Simulation summary

copper monochloride (F-43m), on the lattice of CuBr; PBE+U; compression modulus 17 GPa; vs measured: unstrained CuCl (sphalerite, F-43m): bulk modulus 39.3 GPa